Simulation summary

According to LAK on r²SCAN geometries, an O atom (bonded to 2 Ga and 1 Zn; 3.94 Å from the defect) at an O vacancy (charge +2; the missing O was bonded to 2 Ga and 1 Zn; nearest metals Ga at 2.3 Å, Ga at 2.8 Å, Zn at 3.4 Å and In at 4.0 Å) in InGaZnO<sub>4</sub> (amorphous, low density, 5.24 g/cm³) (remark: such values missed their lab check; a learned potential made the glass) has an oxygen-17 quadrupolar coupling C_Q of 5.07 MHz.